Calculated properties

Within DFT-PBE, CaAl2Si2 (P-3m1) is found to have an energy of formation of -0.30 eV per atom.
Al2ReO6 (P-31m) was studied in DFT-r2SCAN, where its volume equals 9.2 Å³ per atom.
Within DFT-r2SCAN, PbBrF (C2/m) is found to have an energy of formation of -1.81 eV per atom.
Within DFT-r2SCAN, Li2CuP (F-43m) is found to have a density of 3.80 g/cm³, an energy above competing phases of 78 meV/atom and a cohesive energy of 3.17 eV/atom.
tetragonal KCoO₂ (No. 129) was studied in r2SCAN+rVV10, where its net moment equals 0.00 μB per atom.
Within DFT-HSE06, monoclinic LaAlN₂ (No. 14) is found to have a calculated band gap of 3.57 eV.
tetragonal HoPd₄Au₂Tl (No. 139) was studied in vdW-DF3-opt2 (remark: 4f moments left out), where its net moment equals 0.00 μB per atom.
Within DFT-r2SCAN, orthorhombic Cu₂ZnTcO₆ (No. 69) is found to have a volume of 10.7 Å³ per atom.
hexagonal Ca₃SbBO₃ (No. 194) was studied in DFT-HSE06, where its calculated least direct gap equals 3.22 eV.
Within DFT-PBE, tetragonal Mg₂Ir₅BeB₂ (No. 127) is found to have a density of 13.90 g/cm³, an energy above competing phases of -62 meV/atom, a cohesive energy of 6.09 eV/atom and a states at Fermi level of 0.42 per eV per atom.
orthorhombic Th₂Rh₅B₄ (No. 69) was studied in DFT-r2SCAN, where its volume equals 14.1 Å³ per atom.
tetragonal YFe₄Pd₂ (No. 136) (double counting: fixed, kelvin: 600) was studied in PBEsol+DMFT at 600 K with a fixed double counting, where its magnetic ions' share of the states at the poorer edge of the gap by DMFT, taken as 0 if there is no gap or a wide band sets it equals 0.0 % and its mean lasting moment of the Fe atoms by DMFT equals 2.4 μB.
Within DFT-r2SCAN, La6Pb2CN (Fm-3m) is found to have a shear modulus of 41.8 GPa and a Young's modulus of 104 GPa.
triclinic Na₂Fe₃O₅ (No. 1) was studied in r2SCAN+U, where its volume equals 10.4 Å³ per atom.
Within DFT-r2SCAN, trigonal LaCd₅Sb₄ (No. 164) is found to have a density of 6.76 g/cm³, an energy above competing phases of 41 meV/atom, a cohesive energy of 2.29 eV/atom and a states at Fermi level of 0.25 per eV per atom.
Within DFT-PBE, trigonal Mg₂Nb₃B₄O₃ (No. 164) is found to have a net moment of 0.00 μB per atom.
Within DFT-r2SCAN, cubic U₄Ru₇As₆ (No. 229) is found to have an energy of formation of -0.72 eV per atom.
rhombohedral RbSb(BO₃)₂ (No. 166) was studied in DFT-r2SCAN, where its energy of formation equals -2.16 eV per atom.
cubic Cs₃YF₆ (No. 223) was studied in DFT-r2SCAN, where its density equals 3.50 g/cm³, its energy above competing phases equals 63 meV/atom and its cohesive energy equals 4.65 eV/atom.
Within DFT-HSE06, tetragonal CsPdF₃ (No. 140) is found to have a calculated band gap of 1.37 eV.
monoclinic BaCr₂Te₄ (No. 11) was studied in DFT-r2SCAN, where its volume equals 32.8 Å³ per atom.
Within DFT-r2SCAN, trigonal RbLu(SO₄)₂ (No. 164) is found to have an energy of formation of -2.23 eV per atom.
orthorhombic Al₂Se₃ (No. 33) was studied in HSEsol, where its net moment equals 0.00 μB per atom.
V2O3F4 (P-1) was studied in r2SCAN+U, where its net moment equals 0.00 μB per atom.